crystal & space group & functional & remark & energy of mixing from ZrN and HfN in the P-62m structure [meV/atom] \\
\hline
HfZrN₂ & P321, No. 150 & DFT-LDA & doubtful: it includes the strain energy of another functional's geometry & 2.296 \\